formula  case  functional  min. Hirshfeld spin pop., single carbonyl ligand  max Hirshfeld ρ_spin on one CO ligand
gaseous MnEt(CO)4⁺  doublet, cation of: tetracarbonyl(ethyl)manganese  ωB97X-D3(BJ)  -0.02  0.06